sinoite (Si2N2O), zinc diffusing interstitially, path: the lowest for long-range travel along one line, charge 0; HSE06 hybrid DFT (remark: not checked against measurements); lowest eigenvalue of the saddle-point elastic dipole tensor relative to the orientation-averaged ground state (positive for lattice expansion) -3.4 eV; second-largest eigenvalue of the migration dipole tensor P_sad − ⟨Pgs⟩, ground state averaged over its orientations, positive sign for dilation 1.0 eV; largest eigenvalue of ΔPij = Pij(saddle) − ⟨Pij(ground state)⟩ averaged over orientations (positive for lattice expansion) 4.7 eV